Calculated properties

At the DFT-PBEsol level, a thin film exposing the (10-10) face of WTa2N3 (thickness ≈ 9 Å, indices referred to the ordered cell, As substituted for the outermost N) shows a WF of 4.70 eV.
According to DFT-PBEsol, the monoclinic ZnMg2Si2(001) surface (P2/c) (slab thickness = 16.7 Å) has a WF of 3.70 eV.
At the DFT-PBEsol level, an antimony dopant on a selenium site (3-fold site) in a sheet of Bi2Se3 (bismuth selenide) (x_Sb = 4.76%) (remark: doubtful) shows a WF of 5.64 eV.
At the DFT-PBE level, a thin film exposing the (001) face of MoW2 (approximately 14 Å thick, with Ru on the outermost W sites) shows a WF of 4.34 eV.
According to RPBE, the hexagonal Ru3Fe(0001) surface (P63/mmc) (slab thickness = 8.3 Å) (remark: doubtful) has a WF of 4.67 eV.
At the DFT-PBE level, the (110) surface of CuSnP2 (I-42d) (5.9 Å film) shows a WF of 4.92 eV.
According to DFT-PBEsol, the trigonal tellurium(0001) surface (slab thickness = 8.0 Å) has a WF of 4.99 eV. As measured, Te (A8, P3121) has a work function of 4.76 eV (photoelectric).
According to r2SCAN+rVV10, the orthorhombic PtCoGeSi(010) surface (Pmc21) (slab thickness = 12.1 Å) has a WF of 4.71 eV.